Simulation summary

Within strained cells' levels (r2SCAN, without spin-orbit coupling), cubic Tl$_3$VSe$_4$ (I$\bar{4}$3m, no. 217) is found to have an electron deformation potential of 0.4 eV.